Computed values

## AgCuGa$_{2}$Te$_{2}$Se$_{2}$ in C2, point defect $\mathrm{N_{Te}}$
DD-RSH-CAM results
ε(0/−) − E$_{v}$: 0.04 eV
E$_{c}$ − ε(0/−): 1.49 eV

## zinc-blende AlAs in F-43m, O on As's site next to O on As's site
HSE results
remark: the host may rearrange around O_As–O_As(0)
binding energy (> 0 is attractive) for $\mathrm{O_{As}}^{0}$ + $\mathrm{O_{As}}^{0}$ ⇌ ($\mathrm{O_{As}}$-$\mathrm{O_{As}}$)$^{0}$: 1.71 eV

## TiGeTe6 in C2/m, Br on Te's site, site 4i at 0.35 0 0.98, in the growth that favours it most
r2SCAN+rVV10 with HSE06 band edges results
remark: further charges may be stable
E$_{f}$(q = +1, E$_{F}$ = E$_{VBM}$): 0.31 eV
E$_{f}$(q = -1, E$_{F}$ = E$_{VBM}$): 1.39 eV
E$_{f}$(q = -3, E$_{F}$ = E$_{VBM}$): 2.54 eV

## Li$_{2}$O$_{2}$ (lithium peroxide) in C2/m, point defect $\mathrm{S_{O}}$
r2SCAN with HSE06 band edges results
remark: further charges may be stable
ε(+/0) − E$_{v}$: 1.88 eV
E$_{c}$ − ε(+/0): 3.02 eV